With r2SCAN meta-GGA, we obtain for Ni13Y3B2 in P6/mmm a density of 7.74 g/cm³, an energy above competing phases of 2 meV/atom, a cohesive energy of 5.14 eV/atom and a states at Fermi level of 0.51 per eV per atom. With r2SCAN meta-GGA, we obtain for InNa5S4 in P2_1/m a density of 2.56 g/cm³, an energy above competing phases of -15 meV/atom and a cohesive energy of 3.19 eV/atom. Calculations on CaCu2O3 in Pmmn with r2SCAN+rVV10 yield a density of 5.01 g/cm³, an energy above competing phases of 50 meV/atom and a cohesive energy of 4.78 eV/atom. With r2SCAN+U, we obtain for Y2CrSbO7 in Imma a density of 5.82 g/cm³ and an energy above competing phases of -13 meV/atom. With r2SCAN+rVV10, we obtain for MgBr2 in P-3m1 a density of 3.85 g/cm³, an energy above competing phases of -929 meV/atom and a cohesive energy of 3.30 eV/atom. Measurements on it find a density of 3.855 g/cm³ (calculated X-ray density) and a cohesive energy of 214 kcal/mol (298 K). Calculations on InCu3Te4 in P-4m2 with r2SCAN+rVV10 yield a density of 6.25 g/cm³, an energy above competing phases of 34 meV/atom, a cohesive energy of 3.28 eV/atom and a states at Fermi level of 0.45 per eV per atom. With GGA-PBEsol, we obtain for Cu15Ge4 in I-43d a density of 8.95 g/cm³, an energy above competing phases of 10 meV/atom and a states at Fermi level of 0.20 per eV per atom. With r2SCAN meta-GGA, we obtain for Be15Ge16AsP32 in P-4 a density of 3.46 g/cm³, an energy above competing phases of 44 meV/atom, a cohesive energy of 3.88 eV/atom and a states at Fermi level of 0.09 per eV per atom.